Calculated properties

With r2SCAN+U, we obtain for Ba2HO9V3 (space group P2_1/m) a d_NN(O–H) of 0.99 Å, a d_NN(V–O) of 1.67 Å and a d_NN(Ba–O) of 2.71 Å.
With DFT-HSE06, we obtain for C5H5BF4KNO (space group Pbcm) a theoretical smallest direct gap of 5.01 eV and a theoretical SOC-corrected band gap of 4.98 eV.
Calculations on double perovskite MnO6Sr2Te (space group P2_1/c) with r2SCAN+U yield a Pugh's ratio B/G of 2.14, a longitudinal sound velocity v_L of 6.13 km/s, a shear wave velocity of 3.29 km/s, a mean acoustic wave velocity of 3.67 km/s, a Θ_D of 465 K and a minimum lattice thermal conductivity of 1.3 W/(m K).
Calculations on CuInGa4Se8 (space group P-42m) with r2SCAN+rVV10 yield a formation energy per atom of -0.6 eV/atom.
Calculations on ClFrH2 (space group Pmmn) with r2SCAN+rVV10 yield an E(VB) − E(VB−1) of 0.00 eV.
With DFT-r2SCAN, we obtain for YScMn2Ge2C (space group Cm) a modulus of rigidity (G) of 60.4 GPa, a modulus of elasticity in tension of 151 GPa, a Poisson ratio of 0.25, a crystallographic density D_x of 5.83 g/cc, an incompressibility K of 98.3 GPa and a universal anisotropic index of 0.56.
Calculations on As4HfNi2Pd2Ti2 (space group Pm) with DFT-r2SCAN yield a ρ × λ (worst axis) of 161 ×10⁻¹⁶ Ω m².
Calculations on Cu3SnSe3S (space group Cm) with DFT-r2SCAN yield a d_NN(Cu–S) of 2.26 Å, a d_NN(Cu–Se) of 2.40 Å and a d_NN(Sn–S) of 2.47 Å.
Calculations on Li3PuSc2Te6 (space group C2/m) with r2SCAN+rVV10 yield a formation energy per atom of -1.4 eV/atom.
Calculations on Mn3O8Te (space group Cmc2_1) with DFT-HSE06 yield a theoretical E_g of 2.7 eV.
With DFT-r2SCAN, we obtain for IrMgRhTa (space group I-4m2) a DOS(E_F) of 0.26 per eV per atom.
Calculations on Ag2GaLa3 (space group P-3m1) with DFT-r2SCAN yield a partial DOS of La 5d states at E_F per eV and La atom of 1.22, a partial DOS of La 4f states at E_F per eV and La atom of 0.11, a partial DOS of Ag 4d states at E_F per eV and Ag atom of 0.086, a partial DOS of Ga 4s states at E_F per eV and Ga atom of 0.042 and a partial DOS of Ga 4p states at E_F per eV and Ga atom of 0.46.